Formula; System; Theory; Remark; Ionization potential [eV]
Al4Se3S; 2D sheet; DFT-PBEsol; -; 5.98
W2SeS3; 2D sheet; DFT-PBEsol; doubtful; 5.27
MoTe2 (molybdenum ditelluride); 2D sheet, -0.8% uniaxial strain in its plane, at right angles to a shortest lattice vector; DFT-PBEsol; -; 4.92
InSbSeTe2; 2D sheet, on the lattice of BiSbSeTe2; RPBE+D3; doubtful; 4.93
TiSSe; sheet, +2.4% biaxial strain in its plane; BLYP; doubtful; 5.24
Cd2SSe; 2D sheet; HSE03; doubtful; 5.26
AgBr (silver(I) bromide); 2D sheet; DFT-PBE; -; 6.42
ScGe2SbS5; sheet, +1% biaxial strain in its plane; DFT-PBEsol; doubtful; 6.50
GaSbSe3; sheet; DFT-PBEsol; doubtful; 4.97
Ga6Se5S; 2D sheet; DFT-PBE; doubtful; 5.92
Sb2SeTe2; 2D sheet, -0.8% biaxial strain in its plane; HSE06@PBE; doubtful; 4.87
BiSb3Te6; 2D sheet; HSE06@PBE; -; 5.06